| Compound | Symmetry | Theory | Result |
|---|---|---|---|
| O9 S2 U1 | P-1 | r²SCAN | hole effective mass at 44 degrees from the crystallographic a direction 4.5 m_e; effective mass of holes at 12° to the b-axis 12 m_e; hole mass 36° off the ab-plane normal 24 m_e |
| Cd1 Hg2 Mg1 Te4 | I-42m | r²SCAN+rVV10 | formation energy relative to the convex hull 11 meV/atom; energy of cohesion 2.29 eV/atom; mass per unit volume 6.34 g/cm³; formation enthalpy with spin-orbit coupling -0.460 eV/atom |